DFT results

Compound; Symmetry; System; Method; Remark; Result
wurtzite ZnO(10-10) face after fluorination to 11.9 F atoms per nm²; -; F atom (bonded to 2 Zn of the surface) of reacted F2 (split into 2 × F (on Zn)), adsorbed at an areal density of 0.75/nm²; r2SCAN on r2SCAN+rVV10 geometries; "the surface is metastable, as it has a lower form; other products may be lower"; "Bader charge of F (ground state) -0.79 e; Bader charge of F (with the core hole, counting its charge) -0.07 e; adsorbate's gain of Bader electrons with the core hole (which overstates the charge transfer) 0.27"
4H-SiC; -; vacancy–F defect pair (V_Si–F_C), 4H polytype, charge -3, on the Si site with 4 C at 1.88 to 1.89 Å and the C site with 4 Si at 1.88 to 1.90 Å, atom: F with 1 Si at 1.62 Å, part of the defect; r2SCAN; -; Bader charge of F (ground state) -0.91 e
Ta4N3; I4/mmm; bound F–vacancy pair, with the vacancy on the N site,, energetically preferred site on the nitrogen sublattice, fluorine adjacent to 5 Ta and 4 N; r2SCAN; -; "Bader charge of F -0.86 e; Bader volume of F 8.3 Å³"
hydroxylated monoclinic HfO2(-111), with 2.3 terminal OH, 2.3 bridging OH and 2.3 H2O per nm²; -; "F atom (in C4F5; bonded to C; F-C 1.31 Å; one of 2 alike) of reacted hexafluorobutadiene (split into F (on Hf) and C4F5 (on O)), coverage 0.76 per nm²"; r2SCAN on r2SCAN+rVV10 geometries; other products may be lower; "Bader charge of F (ground state) -0.65 e; Bader charge of F (with the core hole, counting its charge) 0.07 e; adsorbate's gain of Bader electrons with the core hole (which overstates the charge transfer) 0.15"
bare, unpassivated (110) In0.5Ga0.5As; -; "F atom (in F3S, which has no bond to the surface; bonded to S; F-S 1.57 Å; one of 2 alike) of reacted SF6 (split into F3S (with no bond to the surface), F (on In), F (on As) and F (on Ga)), adsorbed at an areal density of 0.69/nm²"; r2SCAN on r2SCAN+rVV10 geometries; "the alloy is an ordered stand-in; other products may be lower"; "Bader charge of F (ground state) -0.66 e; range of the initial-state F 1s shifts over the like atoms (highest less lowest) 0.34 eV"
HfC; Fm-3m; bound F–vacancy pair, with the vacancy on the C site,, fluorine with 6 Hf in its first coordination shell; r2SCAN; -; "Bader charge of F -0.88 e; Bader volume of F 10.6 Å³"
alpha-SnO; P4/nmm; H–F defect pair (H_i–F_O), charge 0, atom: F with 2 Sn at 2.15 Å and 2 O at 2.78 Å, part of the defect; r2SCAN; -; Bader charge of F (ground state) -0.83 e
bare a-Al2O3 surface; -; "F atom (in F5W; bonded to W, and to Al of the surface; F-W 2.12 Å, F-surface Al 1.78 Å) of reacted WF6 (split into F5W (on Al and O) and F (on Al)), adsorbed at an areal density of 0.90/nm²"; r2SCAN on r2SCAN+rVV10 geometries; "one small patch, and a learned potential made the glass; other products may be lower"; Bader charge of F (ground state) -0.76 e
Mo2C; Pbcn; interstitial F, most stable site, F next to 3 Mo and 1 C; r2SCAN; -; "Bader charge of F -0.80 e; Bader volume of F 8.6 Å³"
clean monoclinic ZrO2(-111) surface; -; "F atom (bonded to Si; F-Si 1.58 Å) of intact adsorbed SiF4, adsorbed at an areal density of 0.75/nm²"; r2SCAN on r2SCAN+rVV10 geometries; at best metastable, as a reacted form is lower; "Bader charge of F (ground state) -0.82 e; Bader charge of F (with the core hole, counting its charge) 0.01 e; adsorbate's gain of Bader electrons with the core hole (which overstates the charge transfer) 0.15"
additional F atom in a-TaC; -; strongest binding site in one cell, Ta neighbor distances 2.12/2.15/2.63 Å; r2SCAN; "a most stable site has a host atom moved to another place, and a lower one may have been missed; a learned potential made the glass"; "Bader charge of F -0.82 e; rough partial volume of F 5.0 Å³; largest displacement of a host atom (one of C) 1.83 Å"
La2O3(0001) (hexagonal phase, clean surface); -; F atom (bonded to 3 La of the surface) of reacted F2 (split into 2 × F (on La)), adsorbed at an areal density of 0.83/nm²; r2SCAN on r2SCAN+rVV10 geometries; other products may be lower; Bader charge of F (ground state) -0.81 e
bare, unpassivated (10-10) GaN; -; F atom (bonded to B, and to Ga of the surface) of intact adsorbed BF3, adsorbed at an areal density of 1.01/nm²; r2SCAN on r2SCAN+rVV10 geometries; partly dissociated, with a bond stretched by over 18%; "Bader charge of F (ground state) -0.81 e; Bader charge of F (with the core hole, counting its charge) -0.04 e; adsorbate's gain of Bader electrons with the core hole (which overstates the charge transfer) 0.20"
AlN(10-10), with one NH2 on each top Al and one H on each top N; -; "F atom (in F5W; bonded to W; accepting 2 H bonds from N; one of 4 alike) of reacted WF6 (split into F5H2NW (with NH2 from the slab, on N) and F (on Al)), coverage 1.08 per nm²"; r2SCAN on r2SCAN+rVV10 geometries; other products may be lower; "Bader charge of F (ground state) -0.70 e; Bader charge of F (with the core hole, counting its charge) -0.01 e; adsorbate's gain of Bader electrons with the core hole (which overstates the charge transfer) 0.19; range of the initial-state F 1s shifts over the like atoms (highest less lowest) 0.44 eV"
clean bixbyite In2O3(111) surface; -; "F atom (in F5W; bonded to W; F-W 1.83 Å; one of 2 alike) of reacted WF6 (split into F5W (on In and O) and F (on In)), adsorbed at an areal density of 0.56/nm²"; r2SCAN on r2SCAN+rVV10 geometries; "other products may be lower; less sure, as electrons probably drifted into a level that the hole pulls down"; "Bader charge of F (with the core hole, counting its charge) 0.07 e; adsorbate's gain of Bader electrons with the core hole (which overstates the charge transfer) 0.31"
Si(100)-(2×1), with one OH and one H on each dimer, and every OH on the same side of the row; -; "F atom (in a molecule with no bond to the surface; bonded to Cl; accepting an H bond from O; one of 2 alike) of intact adsorbed ClF3, coverage 0.85 per nm²"; r2SCAN on r2SCAN+rVV10 geometries; "the surface is metastable, as it has a lower form; at best metastable, as a reacted form is lower; less sure, as electrons probably drifted into a level that the hole pulls down"; "Bader charge of F (with the core hole, counting its charge) 0.02 e; adsorbate's gain of Bader electrons with the core hole (which overstates the charge transfer) 0.34"
C-type Sc2O3; -; N–F defect pair (N_O–F_O), charge 0, atom: F with 4 Sc at 2.15 to 2.33 Å and 4 O at 2.71 to 2.76 Å, part of the defect; r2SCAN; -; Bader charge of F (ground state) -0.84 e